First-principles data

formula & method & remark & base-10 logarithm of the desorption rate constant in s⁻¹ at 200 °C & base-10 logarithm of the desorption rate constant in s⁻¹ at 300 °C & base-10 logarithm of the desorption rate constant in s⁻¹ at 400 °C \\
\hline
Ni(CH2CHCH2)2 adsorbed on the Al-terminated NiAl(100) surface & detailed balance with unit sticking on r²SCAN+rVV10//rev-vdW-DF2 & the same calculation in rev-vdW-DF2 missed its lab check on binding energies & -23.8 & -16.4 & -11.2 \\
Zn(C2H5)2/W(110) adsorption system & detailed balance with unit sticking on optB88-vdW//rev-vdW-DF2 & the same calculation in rev-vdW-DF2 missed its lab check on binding energies; some starts fell apart, so it may be short-lived & -1.7 & 1.5 & 3.8 \\